## Pr-Ni-Bi compound PrNi2Bi2 (P4/nmm, #129), (100) surface plane, nonmagnetic calculation
r2SCAN+rVV10 results
work function: 4.0 eV